First-principles data

| compound | case | theory | remark | C_Q (e²qQ/h) of ¹⁷O [MHz] | ηQ |
|---|---|---|---|---|---|
| amorphous InGaZnO4 (cooled at 270 K/ps) | O atom (bonded to 3 Ga; 2.94 Å from the defect) at an O vacancy holding two H (charge 0; as two H on metals; the missing O was bonded to 2 Ga and 1 Zn; nearest metals Zn at 1.8 Å, Ga at 2.0 Å, Ga at 2.2 Å, In at 3.6 Å and Zn at 3.7 Å) | r2SCAN meta-GGA | such values missed their lab check; a learned potential made the glass; includes a lasting rearrangement of the glass | 6.32 | 0.07 |